Computed values

Q: What does r2SCAN+rVV10 give for the reaction Ru(C6H6)(chd) → Ru(chd)* + C6H6* (Ru(C6H6)(chd) = (benzene)(1,3-cyclohexadiene)ruthenium) at a full inhibitor layer of butanethiol (bound by BuSH → C4H9S* + ½ H2; 5.6 per nm²) on pristine TiN(100) (lateral cell area: 1.78 nm²) (remark: not checked against measurements; from a constrained structure, not a true saddle; the inhibitors move aside, over an unknown barrier; the reference layer relaxed to a lower form)?
A: The saddle-point energy relative to the isolated reactants is 6.01 eV and the shift of the transition-state energy by the inhibitor, inhibited less uninhibited surface, each at its best site is 6.97 eV.

Q: What does ωB97M-V//r2SCAN+rVV10 give for the reaction O-H* + HfCp(NMe2)3 → O-Hf(C5H5)(NMe2)2* + HNMe2 (HfCp(NMe2)3 = (cyclopentadienyl)tris(dimethylamido)hafnium) at a full inhibitor layer of (dimethylamino)trimethylsilane (bound by SiMe3(NMe2) + H* → SiC3H9* + C2H7N; 2.8 per nm²) on amorphous SiO2 with 4.1 OH per nm² (1.45 nm² cell) (remark: not checked against measurements; from a constrained structure, not a true saddle; one patch of a glass that a learned potential made; the slab has a lower form)?
A: The saddle-point energy relative to the isolated reactants is 1.08 eV, the energy barrier with respect to the adsorbed state is 1.84 eV and the shift of the transition-state energy by the inhibitor, inhibited less uninhibited surface, each at its best site is 2.79 eV.